First-principles data

HSE gives the (100) LiCe<sub>2</sub>O<sub>3</sub>H surface (space group Immm) (6.9 Å film) a magnetic moment of 0.29 μ_B/atom. HSE predicts that the (11-20) alpha-diiron trioxide surface (space group R-3c) (9.4 Å film) has a magnetic moment of 1.80 μ_B/atom. r2SCAN+rVV10 predicts that the (100) Sc<sub>4</sub>FeCo<sub>3</sub> surface (space group I4/mmm) (4.3 Å film) has a magnetic moment of 0.35 μ_B/atom. HSEsol predicts that the (010) Sc<sub>2</sub>MnRh<sub>3</sub> surface (space group Cmmm) (13.1 Å film) has a magnetic moment of 0.81 μ_B/atom. r2SCAN+rVV10 gives YMnFeGe<sub>2</sub> (space group I-4m2) a magnetic moment of 1.19 μ_B/atom. SCAN+rVV10 gives PtNi<sub>3</sub> (space group C2/m) a magnetic moment of 0.65 μ_B/atom. Measurements on Ni0.75Pt0.25 (alloy) find a saturation moment per atom of 0.44 μB. vdW-DF2 predicts that the (11-20) surface of SrCrF6 (space group R-3m) (10.7 Å film) has a magnetic moment of 0.25 μ_B/atom. GGA-PBEsol predicts that FeSc<sub>2</sub>Ge<sub>2</sub> (space group Immm) has a magnetic moment of 0.06 μ_B/atom. N12 predicts that the (100) surface of LaMn2SiN (space group Cmcm) (5.7 Å film) (remark: not the ground state) has a magnetic moment of 0.59 μ_B/atom. HSE12s predicts that the (100) surface of HfFe4Ge2 (space group P42/mnm) (6.9 Å film) (remark: doubtful: the cells may be in different spin or electronic states, so their differences needn't come from the stated change) has a magnetic moment of 1.72 μ_B/atom. GGA-PBEsol predicts that the (0001) Ni3Sn-type UPt<sub>3</sub> surface (7.4 Å film) has a magnetic moment of 0.41 μ_B/atom. WC predicts that MgNi<sub>4</sub>Ag<sub>4</sub> (space group I4/mmm) has a magnetic moment of 0.10 μ_B/atom. SOGGA gives MgNi5 (space group Cmmm) a magnetic moment of 0.33 μ_B/atom. GGA-PBEsol gives the (110) surface of Fe3CoPtNi (space group P4mm) (3.7 Å film) a magnetic moment of 1.95 μ_B/atom. r²SCAN gives CoPd<sub>2</sub>CuO (space group P4/mmm) a magnetic moment of 0.39 μ_B/atom. GGA-PBEsol gives the (001) NiVO<sub>4</sub> surface (space group C2/m) (12.0 Å film) a magnetic moment of 0.09 μ_B/atom.